Calculated properties

Ru5Si3 in Pbam (at 600 K) was studied in r2SCAN, where its median mean free path of heat carriers equals 13 nm, its median group velocity v_g of the heat carriers equals 3.3 km/s and its τ_median of heat-conducting phonons equals 3.5 ps.
Within r2SCAN + spin-orbit coupling, LiSrBi in Pnma (remark: The undoped crystal's own electrons and holes change the coefficient by 10 μV/K or more up to 10¹⁸ per cm³ at 600 K and up to 10¹⁹ at 900 K, and the second set's often at heavier doping and lower temperature too. Those values hang on the gap, and on giving electrons and holes the same relaxation time. r2SCAN usually makes a gap too narrow. HSE06 gives these bands a gap of 0.50 eV) is found to have an undoped electrical conductivity over relaxation time along the a axis at 300 K of 0.00039 ×10¹⁸ per Ω m s, an undoped electrical conductivity over relaxation time along the a axis at 600 K of 0.067 ×10¹⁸ per Ω m s, an undoped electrical conductivity over relaxation time along the a axis at 900 K of 0.48 ×10¹⁸ per Ω m s, a σ_bb/τ at zero doping and T = 300 K of 0.00030 ×10¹⁸ per Ω m s, a σ_bb/τ at zero doping and T = 600 K of 0.067 ×10¹⁸ per Ω m s and a σ_bb/τ at zero doping and T = 900 K of 0.55 ×10¹⁸ per Ω m s.
SrAu2SnSe4 in I222 was studied in r2SCAN and r2SCAN+rVV10 (remark: signs depend on the cell's orientation), where its ionic contribution to the clamped EO tensor element r41 equals 1.07 pm/V, its ionic contribution to the clamped EO tensor element r52 equals 0.32 pm/V and its ionic contribution to the clamped EO tensor element r63 equals -0.19 pm/V.
BaSn2O3 in C2/c was studied in r2SCAN, where its wavenumber of the highest-lying longitudinal polar phonon equals 673 cm-1.
Rb3Li2GaMo4O16 in I-42d was studied in r2SCAN, where its phonon cutoff frequency equals 962 cm-1, its DOS-weighted average phonon frequency ω_av equals 358 cm-1, its Debye temperature θ_D from the average phonon frequency equals 687 K, its max. phononic bandgap width equals 299 cm-1, its E_ZPE equals 66.6 meV/atom and its specific isochoric heat capacity c_v at T = 298 K equals 0.501 J/(g K).
Within r2SCAN, Pd2CuZn3 in P4/mmm is found to have an electron-phonon coupling parameter λ_ep of 0.25, a relative contribution of the three lowest phonon branches to λ of 41 %, a T_c of 0.00 K, an anisotropic T_c of 0.00 K, an electronic heat capacity coefficient renormalised by electron-phonon coupling of 4.3 mJ/(K² mol of formula units) and an electronic density of states N(E_F) for both spin directions of 0.24 per eV per atom.
Within r2SCAN + spin-orbit coupling, electron transport in BaSrCr2O8 in R-3 (remark: The electrons are so heavy that they may hop rather than move in bands, which the calculation assumes) is found to have a thermoelectric power (TEP) at 900 K with doping of 1e+18 per cubic centimetre of -899 uV/K, a thermoelectric power (TEP) at 900 K with doping of 1e+19 per cubic centimetre of -700 uV/K, a thermoelectric power (TEP) at 900 K with doping of 1e+20 per cubic centimetre of -502 uV/K and a thermoelectric power (TEP) at 900 K with doping of 1e+21 per cubic centimetre of -303 uV/K.
Within r2SCAN, SrTaAsO6 in P312 (at 600 K) is found to have a phonon thermal conductivity (κ_ph) of 2.6 W m⁻¹ K⁻¹, a phonon thermal conductivity of the isotopically pure crystal of 2.6 W m⁻¹ K⁻¹, a lattice thermal conductivity at a grain size of 100 nm of 2.2 W m⁻¹ K⁻¹, a thermal diffusivity of the lattice of 0.94 mm²/s, a constant-volume heat capacity of 2.81 MJ/(m³ K) and an anharmonic linewidth/frequency (heat-capacity-weighted, %) of 4.3.
Within r2SCAN, KNOF2 in Pnma is found to have an rms atomic displacement of potassium per Cartesian direction at 0 K of 0.064 Å, an rms atomic displacement of nitrogen per Cartesian direction at 0 K of 0.076 Å, an rms atomic displacement of oxygen per Cartesian direction at 0 K of 0.087 Å and an rms atomic displacement of fluorine per Cartesian direction at 0 K of 0.080 Å.
Sr2MnGaO5 in Ima2 was studied in r2SCAN+U and HSE06, where its static k value equals 14.2.
Within HSE06 + spin-orbit coupling, CuPt-ordered Ga2AsP is found to have an undoped conductivity σ divided by scattering time τ at 900 K of 0.00010 ×10¹⁸ per Ω m s.
BaNiGe in Pnma was studied in r2SCAN, where its TCR at 300 K equals 0.35 % per K, its specific electrical resistance at 77 K equals 25 μΩ·cm, its 300 K resistivity of a 8 nm line along the most conductive of the three axes equals 100 μΩ·cm, its 300 K current-weighted mean free path of conduction electrons equals 3.7 nm, its Drude momentum relaxation time at 300 K equals 11 fs and its Wiedemann–Franz electronic thermal conductivity at 300 K equals 5.7 W m⁻¹ K⁻¹.